formula, space group, system, method, result
orthorhombic Y2TiO5, Pnma, -, G0W0@r2SCAN, "calculated minimum direct gap minus fundamental gap from G0W0, excluding exciton binding 0.18 eV"
U2Re, C2/m, ISPIN = 1, r²SCAN, average volume per atom 18.2 A^3/atom
chalcopyrite MgGeAs2, -, Cr_Ge defect, "r2SCAN, against HSE06's band edges", acceptor transition level relative to the valence band maximum 0.94 eV; energy separation between the deepest defect level and the nearest band edge 0.57 eV
CsCuSe4, P212121, -, r2SCAN+rVV10, bulk modulus B0 19 GPa